Calculated properties

* the gas-phase reaction TeClI → TeCl + I: PBE0-D3(BJ) (remark: spin-orbit coupling is treated only roughly) bond-breaking enthalpy at 298 K 161.7 kJ/mol, ΔS(298 K, 1 bar) for the reaction 106 J/(mol K)
* 3C-SiC [F-43m], K_Si center, defect conc. 1E20/cm3, q = +1, 2 unpaired e⁻, excl. free-carrier scattering: r2SCAN + T-matrix and Boltzmann transport (remark: this method missed its lab check on dopants that give free carriers; the defect's scattering is probably a little low; leaves out scattering by the defect's spin or reorientation; may not be converged in the phonon mesh) κL reduction at 300 K 59 %, defect-induced thermal resistivity at 300 K 2.8 m K/kW
* cubic Sc₂O₃ [Ia-3], B_Sc center, Wyckoff 24d, CN = 6 (O), d_avg = 2.12 Å: DD-RSH-CAM (remark: the carriers may be the host's own; a charge may not be stable; the host's gap may be too wide) (2+/4+) defect level above the top of the valence band 1.67 eV, (2+/4+) defect level below the bottom of the conduction band 5.61 eV
* Mg4Rh7P6 [Im-3m], r2SCAN structure: r²SCAN ρ₀λ figure of merit in the constant-mean-free-path approximation 30.3 ×10⁻¹⁶ Ω m²
* reaction Si2H6* → 2 SiH3* on Si-terminated CoSi2(111) precovered with 16.1 Si per nm², in-plane cell area 1.12 nm²: harmonic transition-state theory on optB88-vdW//rev-vdW-DF2 (remark: the same calculation in rev-vdW-DF2 missed its lab check on clean surfaces' barriers) log10 kf(200 °C) in s⁻¹ 0.4, log10 kf(300 °C) in s⁻¹ 2.4, log10 kf(400 °C) in s⁻¹ 3.8, log10 of the reverse rate coefficient in s⁻¹ per surface site at 300 °C, for unit coverages of the reacting species -8.0, log₁₀ of the surface reaction probability per collision from the gas phase at 300 °C -9.3
* bare ruthenium(0001), reaction HCOOH → O2CH* + H* (by O-H scission), A = 1.01 nm² per cell: optB88-vdW//r2SCAN+rVV10 (remark: not checked against measurements) reaction energy from the separated reactants to the adsorbed products -1.82 eV
* the gas-phase dissociative ionization e⁻ + TaF5(thf) → TaF4(thf) + F⁺ + 2 e⁻, thf: tetrahydrofuran: r2SCAN-D4//ωB97X-D3(BJ) (remark: not checked against measurements) thermochemical threshold at 0 K 23.98 eV
* InGaZnO₄ [P2/m], (Va_O + N_O) complex, in the cation-ordered cell, at one O site with 2 Ga and 2 Zn nearest neighbours (average bond 2.03 Å) and another O site with 3 In and 1 Zn nearest neighbours (average bond 2.12 Å), spin moment 1 μB for charge +2 and 0 μB for charge +1, with the charge-+1 state metastable: DD-r2SCAN (remark: the pair isn't bound at some charges) generalized coordinate change ΔQ, charge states +2/+1 4.39 amu^½ Å, ΔR_max between charge states +2 and +1 0.27 Å
* polar orthorhombic (Pca21) HfO₂ with Mg on 3.12% of the cation sites and compensating vacancies on 1.56% of the O sites, (111) film, +3% biaxial strain, Hf₃₁MgO₆₃ SQS cell, homogeneous polarization switching via the tetragonal phase: HSE06 on r2SCAN+rVV10 geometries (remark: not checked against measurements; the tetragonal structure is no minimum here, so the path may pass by others) energy barrier for polarization reversal 34.5 meV per formula unit
* NH₂/NH-terminated amorphous Si₃N₄ (4.3 NH₂/nm², 4.3 NH/nm²), reaction N-H* + RuCpEt(CO)2 → N-RuEt(CO)2* + CpH (RuCpEt(CO)2 = dicarbonyl(cyclopentadienyl)(ethyl)ruthenium), A = 1.16 nm² per cell: ωB97M-V//r2SCAN+rVV10 (remark: r2SCAN+rVV10 missed its lab check on barriers; a higher saddle may lie on the way; its edge-sharing tetrahedra may be unusually reactive; one patch of a glass that a learned potential made; the slab has a lower form) activation barrier relative to the adsorbed state 2.14 eV, ETS relative to the separated reactants 1.27 eV
* amorphous In-Ga-Zn oxide (In:Ga:Zn = 10:1:1), O atom (neighbours In at 2.08 Å (which has 6 O), In at 2.12 Å (5 O), In at 2.17 Å (5 O)), defect-free, quenched sample 4: HSE06 ΔSCF on r2SCAN geometries (remark: not checked against measurements; a learned potential made the glass) core-electron binding energy shift ΔCEBE of O 1s from the O mean in the defect-free film -0.51 eV
* atomic Cl adsorbed on α-cristobalite SiO2(101) with 4.9 OCH3 per nm², coverage 0.61 per nm², reacted: CH3Cl (with CH3 from the surface, unbound): r2SCAN+rVV10 (remark: not checked against measurements; other products may be lower) ΔE_ads, reactive, from the gas phase (exothermic < 0) -0.95 eV
* gas-phase ion-pair formation e⁻ + Ru(allyl)2(cod) → Ru(allyl)2⁻ + cod⁺ + e⁻, cod: 1,5-cyclooctadiene: r2SCAN-D4//ωB97X-D3(BJ) (remark: not checked against measurements) thermochemical threshold at 0 K 9.51 eV
* bare Mo(110), reaction MoO2Cl2 → MoO2Cl* + Cl* at a full inhibitor layer of butanal (bound by butanal → C4H7O* + ½ H2; 5.9 per nm²), 1.54 nm² cell, gas at 10 Pa: transition-state theory on rev-vdW-DF2//r2SCAN+rVV10 (remark: not checked against measurements; from a constrained structure, not a true saddle; the adsorbed precursor is ionized, so this holds only at about one per cell; the inhibitors move aside, over an unknown barrier; the product can fall back, so it assumes a further step that takes 1 s; with estimated vibrations) log10(net TOF / s⁻¹) at 250 °C, without competing reactions -22.3, log10(net TOF / s⁻¹) at 400 °C, without competing reactions -20.5, log10(net TOF / s⁻¹) at 550 °C, without competing reactions -19.3
* free pair of neutral niobium and thallium atoms, lowest-lying state found, unrestricted orbitals: scalar-relativistic r2SCAN ⟨S²⟩ at 1.4 Å 6.04, ⟨S²⟩ at 1.5 Å 6.06, ⟨S²⟩ at 1.6 Å 6.07, ⟨S²⟩ at 1.8 Å 6.10, ⟨S²⟩ at 2 Å 12.01, ⟨S²⟩ at 2.2 Å 12.01
* gas-phase dissociative electron attachment e⁻ + Ge(O)Me → GeMe + O⁻: B2GP-PLYP-D3(BJ)//ωB97X-D3(BJ) (remark: not checked against measurements) thermochemical threshold at 0 K 3.26 eV